DFT results

Calculations on CuAu-ordered GaAlAs₂ in No. 115 with r2SCANh yield a magnetic moment of 0.0 μB/atom.